First-principles data

Within r2SCAN meta-GGA, GeSi5 (P3m1, trigonal) (remark: without LO-TO splitting) is found to have a top optical phonon of 506 cm-1.

Within DFT (PBEsol), ZnSnBi2 (I-42d, tetragonal) (remark: without LO-TO splitting) is found to have a top optical phonon of 171 cm-1.

Within rVV10, HfWS2Se2 (C2/m, monoclinic) (on the lattice of HfTiS2Se2) (remark: without LO-TO splitting) is found to have a top optical phonon of 304 cm-1.

Mg2BN2Br (C2/c, monoclinic) was studied in r2SCAN meta-GGA (remark: without LO-TO splitting), where its top optical phonon equals 1759 cm-1.

Within HSE06 hybrid DFT, L12 Al3Y (remark: without LO-TO splitting) is found to have a top optical phonon of 299 cm-1.

Within GFN1-xTB (tight binding), Sn2Ge5C (Cmm2, orthorhombic) (+0.8% biaxial strain in the (100) plane) (remark: without LO-TO splitting) is found to have a top optical phonon of 426 cm-1.

CoNi2Ga3 (P4/mmm) was studied in SevenNet-0 (machine-learned potential) (remark: without LO-TO splitting), where its top optical phonon equals 220 cm-1.

InAl5As3Sb3 (P3m1, trigonal) (-1% biaxial strain in the (11-20) plane) was studied in r2SCAN meta-GGA (remark: without LO-TO splitting), where its top optical phonon equals 379 cm-1.